{"compound": "Al6 Ti1", "space_group": "#12", "system": "(1 0 0) facet, 4.7 Å thick layer", "method": "GGA-PBEsol", "workfunction [eV]": 3.97}
{"compound": "I4 In1 Rb3", "space_group": "#65", "system": "thallium replacing rubidium (site 1 of 2), 1 out of 12", "method": "DSH", "calculated widest DOS gap near the Fermi level E_F [eV]": 4.749, "calculated energy gap between occupied and unoccupied states [eV]": 4.749}
{"compound": "S4 Te2 W3", "space_group": "#8", "system": "bismuth replacing tellurium (site 1 of 2), 1 out of 6", "method": "optB88-vdW", "remark": "doubtful: the moment doesn't fit the electron count, so bands are partly filled on this k-mesh", "calculated widest DOS gap near the Fermi level E_F [eV]": 0.791, "calculated energy gap between occupied and unoccupied states [eV]": 0.000}
{"compound": "LiSc2NbN4", "space_group": "Fmm2", "system": "neutral N vacancy (next to 2 Li, 2 Nb and 2 Sc), 32-atom cell", "method": "AM05", "total magnetic moment per cell [μ_B]": 0.934, "maximum site-projected spin moment [μ_B]": 0.061}